First-principles data

[DFT-r2SCAN] GaAs (F-43m) at a substitutional Sn doping level of 8.1×10²⁰ cm⁻³ (Ga-site dopant fraction x = 3.7%), periodic array of neutral dopants, at the undoped r2SCAN lattice (remark: the same calculation in HSE06 missed its lab check): spin-orbit-induced relative change in m*_opt of the undoped host at equivalent rigid-band electron doping = 0.0 %
[PBEsol ΔSCF on r²SCAN+rVV10 geometries] amorphous InGaZnO4 with 6.9 OH per nm², Si atom (in Cl2HSi; bonded to H and 2 Cl, and to O of the surface) of reacted SiHCl3 (split into Cl2HSi (on O) and Cl (on Ga)), coverage 0.86 per nm² (remark: its lab check passed, but had no case like this; one small patch, and a learned potential made the glass; the surface is metastable, as it has a lower form; other products may be lower): Si 2p3/2 XPS binding energy referred to the vacuum level of the surface before adsorption and calibrated to a single measured peak = 107.68 eV
[r²SCAN+rVV10] α-cristobalite SiO2(101) with 4.9 single silanols per nm², surface O atom (bonded to Si, and to Si of the adsorbate; 0.3 Å below the adsorbate-free surface's top heavy atom) beside the adsorbed product of the step O-H* + SiH2(NHtBu)2 → O-SiH2(NHtBu)* + tBuNH2, coverage 0.61 per nm² (remark: the product may have lower forms): interatomic distance between bonded O and Si atoms = 1.60 Å, interatomic distance of the O-Si bond (substrate to adsorbate) = 1.62 Å
[rev-vdW-DF2] Ir(Me-amd)(CO) adsorbed on Ir(111), Me-amd: N,N'-dimethylacetamidinate (remark: this method missed its lab check): formation energy relative to Ir(s), CH₄(g), NH₃(g), H₂O(g) and H₂(g) = 4.77 eV